First-principles data

At the rev-vdW-DF2//r2SCAN+rVV10 level, the reaction Ru(acac)2(CO)2 → Ru(acac)(CO)2* + acac* (Ru(acac)2(CO)2 = bis(acetylacetonato)dicarbonylruthenium) on clean Ru(0001) (lateral cell area: 1.57 nm²) (remark: not checked against measurements) shows a reaction energy (from the separated reactants to the adsorbed products, with the surface annealed) of -3.58 eV.